Formula & Space group & Functional & Remark & ΔH$_{f}$ [eV atom⁻¹] \\
\hline
Ba$_{6}$ZrO$_{8}$ & #225 & DFT-r2SCAN & - & -3.0 \\
TlHgRhI6 & P312 & DFT-HSE06 & - & -0.5 \\
W2Ni6MgZn3 & I4mm & DFT-r2SCAN & - & -0.1 \\
PdSiF$_{6}$ & #166 & DFT-PBEsol & - & -2.2 \\
As2CuO4 & P4/ncc & r²SCAN+D3(BJ)-ATM & not the ground state; doubtful: it includes the strain energy of another functional's geometry & -1.1 \\
Hf2Ru6B & Fm-3m & rVV10 & - & -0.4 \\
BaAg2SiSe4 & I-42m & DFT-r2SCAN & - & -0.9 \\
Ag$_{2}$SiTe$_{3}$ & #14 & DFT (LDA) & doubtful: it includes the strain energy of another functional's geometry & 0.0 \\
TiPt5P & P4/mmm & DFT (LDA) & doubtful: it includes the strain energy of another functional's geometry & -0.7 \\
Hf$_{2}$InC & #166 & MACE-MPA-0 (machine-learned potential) & - & -0.7 \\
ordered Ba$_{0.2}$Ca$_{0.8}$Te & #12 & PBEsol+D3 & - & -1.8 \\
Sc$_{4}$MoWN$_{8}$ & #22 & DFT-r2SCAN & - & -1.3 \\
In$_{3}$Ga$_{2}$As$_{2}$P$_{3}$ & #160 & GAM & - & -0.1 \\
YbWO4 & Cmmm & DFT-HSE06 & - & -2.4 \\
TaNi$_{5}$ & #189 & RPA@r²SCAN & - & -0.2 \\
PbSi$_{5}$C$_{6}$ & #25 & PET-OMAD-S (machine-learned potential) & - & 0.1 \\
BeCu$_{2}$Cl$_{4}$ & #121 & BEEF-vdW & - & -0.9 \\
RuPt5 & C2/m & BEEF-vdW & - & 0.0 \\
CdZn$_{3}$W$_{4}$S$_{16}$ & #3 & DFT-r2SCAN & doubtful: it includes the strain energy of another functional's geometry & -0.5 \\
FeCo2Pt & P4/mmm & DFT-PBEsol & - & -0.1 \\
CdIn2SiO6 & R3 & r²SCAN+D3(BJ) & doubtful: it includes the strain energy of another functional's geometry & -2.0 \\
YTiInGa & F-43m & rev-vdW-DF2 & not the ground state; doubtful: it includes the strain energy of another functional's geometry & -0.3 \\
AlSbO4 & P2/c & r²SCAN+D3(BJ) & doubtful: it includes the strain energy of another functional's geometry & -2.4 \\
Ti$_{6}$AgAu & #200 & DFT-HSE06 & - & -0.1 \\